We ran TM on orthorhombic Ag-In compound Ag3In [Pmmn] (remark: doubtful: it includes the strain energy of another functional's geometry) and found that its formation energy per atom is -0.08 eV atom⁻¹.

When tetragonal rhodium cobalt phosphide (RhCoP) [P4/nmm] is calculated with r²SCAN, the formation energy per atom is -0.61 eV atom⁻¹.

When I_Te (12-fold site) in keithconnite (Pd20Te7) (substitution level 1/14) is calculated with rMS-RPBEl (remark: doubtful: it includes the strain energy of another functional's geometry), the substitution energy is 1.90 eV.

When In_Mg (site 3 of 3) in trigonal Mg-Zr-Pt compound Mg2ZrPt3 [P-3m1] (substitution level 1/12) is calculated with HSE06 (remark: doubtful: it includes the strain energy of another functional's geometry), the substitution energy is 0.40 eV.

When the (11-20) surface plane of rhombohedral KBr3 (potassium tribromide) [R-3m] (10.6 Å thick layer) is calculated with HSE06, the IP is 7.02 eV.

We ran HSE06 on rhombohedral Ta-V-Rh-Ni compound Ta3V3RhNi [R3] and found that its formation energy per atom is -0.24 eV atom⁻¹.

We ran LDA on Na_i (q = 0) in rhombohedral Na5H4F [R-3m] (pure-element reservoirs, 30-atom supercell) (remark: doubtful: it includes the strain energy of another functional's geometry) and found that its formation energy E_f is 2.32 eV.

We ran PBEsol on Sr3Zn3Si2Ge [R32] and found that its bulk modulus B_0 is 54 GPa.